Relaxed structures from a DFT study of these cases:
- an O vacancy with added H near the interface of SiO2 on the polar faces of 4H-SiC (model 3)
- an O vacancy near the interface of SiO2 on the polar faces of 4H-SiC (model 3)

They can include metastable forms and reference structures, such as a clean host or a free molecule. Learned potentials proposed many of the starting structures, and made any amorphous part.

A periodic cell (C91H9O61Si119, charge +2, net moment 1 μB), relaxed in HSE06:
280
Lattice="11.0972 0 0 -0.4268 11.089 0 -0.2774 0.1456 26.3739" pbc="T T T"
C 4.123 4.511 0.622
C 3.276 7.501 0.605
C 8.035 0.804 0.687
C 5.032 1.543 0.718
C 10.133 3.03 0.747
C 7.138 3.782 0.689
C 5.508 9.661 0.694
C 0.041 0.072 0.765
C 1.96 2.2 0.764
C 1.157 5.238 0.763
C 9.299 5.986 0.808
C 6.314 6.727 0.778
C 0.337 8.19 0.809
C 8.514 8.996 0.831
C 2.414 10.43 0.848
Si 3.717 2.767 1.25
Si 9.775 1.281 1.286
Si 6.741 2.045 1.319
Si 8.851 4.26 1.331
Si 5.851 4.998 1.313
Si 2.868 5.757 1.278
Si 5.013 7.958 1.313
Si 4.19 10.902 1.294
Si 0.73 3.514 1.351
Si -0.102 6.474 1.38
Si 8.031 7.222 1.361
Si 2.032 8.677 1.386
Si 10.232 9.464 1.419
Si 7.178 10.199 1.377
Si 1.628 0.562 1.635
C 9.735 1.294 3.215
C 6.733 2.04 3.213
C 3.728 2.779 3.181
C 0.753 3.516 3.246
C 8.86 4.254 3.23
C 5.864 4.997 3.208
C 2.89 5.748 3.193
C 8.021 7.234 3.248
C 5.014 7.959 3.213
C 4.174 10.906 3.212
C -0.092 6.477 3.267
C 2.046 8.684 3.276
C 10.182 9.444 3.299
C 7.171 10.18 3.253
C 1.62 0.561 3.429
Si 8.445 2.527 3.841
Si 5.443 3.273 3.825
Si 2.465 4.019 3.834
Si 7.581 5.492 3.842
Si 4.59 6.233 3.836
Si 6.307 0.316 3.852
Si 3.351 1.066 3.892
Si 0.316 1.811 3.912
Si 10.571 4.753 3.865
Si 1.617 6.962 3.875
Si 9.732 7.714 3.884
Si 6.728 8.451 3.853
Si 3.749 9.187 3.866
Si 8.884 10.671 3.877
Si 0.774 9.904 3.951
C 8.446 2.53 5.747
C 5.452 3.273 5.732
C 2.472 4.018 5.745
C 7.586 5.493 5.744
C 4.596 6.235 5.739
C 6.309 0.313 5.752
C 3.339 1.064 5.785
C 0.329 1.806 5.799
C 10.581 4.757 5.766
C 1.621 6.97 5.774
C 9.729 7.714 5.781
C 6.73 8.448 5.753
C 3.75 9.193 5.767
C 0.77 9.92 5.831
C 8.877 10.667 5.776
Si 5.875 5.002 6.347
Si 1.621 0.572 6.402
Si 9.721 1.303 6.382
Si 6.734 2.039 6.35
Si 3.752 2.792 6.37
Si 0.768 3.533 6.383
Si 8.873 4.261 6.354
Si 2.898 5.739 6.372
Si -0.085 6.483 6.384
Si 8.016 7.219 6.363
Si 5.024 7.955 6.369
Si 2.053 8.689 6.407
Si 10.152 9.435 6.409
Si 7.165 10.169 6.37
Si 4.182 10.912 6.383
C 6.735 2.035 8.245
C 8.883 4.267 8.246
C 5.873 5.004 8.243
C 1.617 0.574 8.313
C 9.729 1.3 8.271
C 3.746 2.791 8.264
C 0.774 3.532 8.288
C 2.895 5.742 8.273
C -0.077 6.494 8.285
C 8.025 7.223 8.254
C 5.023 7.954 8.266
C 2.05 8.696 8.307
C 10.155 9.443 8.311
C 7.169 10.164 8.271
C 4.175 10.911 8.277
Si 7.166 3.772 8.829
Si 11 0.081 8.923
Si 8.025 0.804 8.866
Si 5.019 1.555 8.871
Si 2.055 2.302 8.913
Si 10.156 3.023 8.867
Si 4.165 4.509 8.884
Si 1.194 5.259 8.902
Si 9.309 6 8.87
Si 6.32 6.732 8.86
Si 3.323 7.456 8.911
Si 0.342 8.218 8.928
Si 8.452 8.934 8.91
Si 5.458 9.677 8.883
Si 2.472 10.423 8.912
C 7.17 3.775 10.697
C 6.33 6.736 10.744
C 8.028 0.794 10.761
C 5.012 1.554 10.765
C 10.16 3.014 10.765
C 4.154 4.51 10.79
C 1.19 5.265 10.822
C 9.328 6.006 10.76
C 3.318 7.449 10.829
C 8.463 8.924 10.832
C 5.459 9.673 10.777
C 2.47 10.428 10.83
C -0.101 0.092 10.862
C 2.058 2.31 10.85
C 0.35 8.237 10.853
Si 6.738 2.048 11.284
Si 8.881 4.273 11.292
Si 5.887 5.008 11.294
Si 1.62 0.583 11.42
Si 9.692 1.325 11.431
Si 0.745 3.539 11.384
Si -0.079 6.51 11.431
Si 8.032 7.178 11.423
Si 5.043 7.94 11.38
Si 7.171 10.159 11.386
Si 4.194 10.914 11.389
Si 3.785 2.8 11.461
Si 2.889 5.728 11.469
Si 2.07 8.702 11.456
Si 10.15 9.453 11.479
C 6.738 2.026 13.098
C 8.909 4.283 13.113
C 5.867 5.015 13.11
C 0.723 3.574 13.311
C -0.053 6.535 13.344
C 5.047 7.908 13.259
C 7.165 10.14 13.266
C 4.215 10.907 13.286
C 1.628 0.609 13.383
C 8.036 7.133 13.358
C 2.109 8.725 13.404
C 9.644 1.349 13.468
C 3.818 2.804 13.455
C 2.88 5.714 13.466
C 10.155 9.484 13.455
Si 6.356 0.363 13.779
Si 0.283 1.85 13.823
Si 10.495 4.835 13.841
Si 6.756 8.381 13.84
Si 3.41 1.049 13.922
Si 8.283 2.708 13.879
Si 5.675 3.337 13.886
Si 7.543 5.3 13.869
Si 4.665 6.17 13.866
Si 0.808 9.958 13.9
Si 2.431 3.951 14.01
Si 1.635 7.014 14.03
Si 9.716 7.704 13.994
Si 3.889 9.181 13.955
Si 8.784 10.679 14.023
C 7.175 3.781 15.104
O 6.484 0.582 15.393
O 10.158 5.014 15.447
O 4.919 5.963 15.467
H 9.726 7.713 15.476
O 6.713 8.289 15.462
O 3.422 0.832 15.558
O 2.057 3.595 15.641
O 4.217 9.15 15.6
O 1.616 7.294 15.711
O 1.131 10.01 15.712
O 8.487 10.688 15.658
H 1.313 9.079 15.997
Si 0.882 2.621 16.21
H 7.165 3.783 16.189
Si 5.561 8.761 16.493
Si 7.126 11.12 16.475
Si 2.415 0.164 16.588
O 1.293 1.26 16.954
Si 10.451 4.858 17.019
O -0.281 3.257 17.11
Si 4.746 6.064 17.063
Si 1.813 6.673 17.233
O 6.295 9.971 17.275
O 3.193 5.909 17.395
O 7.938 1.208 17.482
O 0.702 5.571 17.473
O 5.232 7.549 17.502
O 5.487 4.863 17.81
O 2.632 10.621 17.868
O 9.347 5.493 17.993
O 1.702 7.793 18.382
Si 7.607 1.676 18.979
O 7.014 3.177 18.992
Si 5.696 4.085 19.217
O 10.469 7.594 19.442
Si 9.584 6.219 19.462
Si 2.531 10.532 19.505
O 4.439 3.14 19.611
O 6.535 0.68 19.68
Si 0.861 8.172 19.746
O 8.996 1.636 19.803
O 1.117 9.786 19.829
O 3.798 9.616 19.913
O 8.119 6.619 19.966
O 2.994 0.947 20.096
O 10.371 5.107 20.343
O 5.934 5.191 20.36
O 5.839 7.842 20.497
Si 3.825 2.182 20.782
Si 6.734 6.528 20.793
Si 4.76 8.923 21.036
O 1.346 7.595 21.174
Si 6.275 0.591 21.293
Si 9.047 1.68 21.417
O 5.007 1.516 21.654
O 5.577 10.146 21.72
O 2.922 3.066 21.767
Si 10.343 4.476 21.841
O 9.417 3.165 21.879
O 10.111 0.634 22.013
O 7.586 1.232 21.979
O 3.783 8.146 22.04
O 2.79 5.705 22.11
Si 2.458 7.274 22.324
O 0.694 4.154 22.442
O 7.103 6.385 22.358
Si 2.293 4.263 22.649
O 9.63 5.574 22.756
O 8.768 9.629 23.289
Si 8.245 5.998 23.43
Si 9.505 11.058 23.471
O 2.016 7.611 23.875
O -0.121 11.06 24.133
O 2.707 4.196 24.223
O 8.652 7.273 24.309
Si 8.068 8.742 24.447
O 9.016 0.83 24.473
O 7.767 4.906 24.486
O 6.462 8.639 24.546
O 5.278 4.145 24.628
O 7.134 2.437 24.682
O 3.969 9.116 24.701
O 5.953 11.116 24.688
O 4.067 6.413 24.773
Si 3.916 4.832 25.126
Si 3.171 7.743 25.069
Si 7.587 1.002 25.207
Si 6.758 3.887 25.207
Si 5.388 9.686 25.213
Si 0.829 0.416 25.584
O 1.371 1.986 25.739
O 8.557 9.419 25.82
O 1.748 10.572 25.815
H 4.761 1.671 25.993
H 9.891 3.199 26.023
H 0.825 5.376 26.039
H 9.051 6.152 26.092
H 6.056 6.875 26.057
H 0.058 8.348 26.087
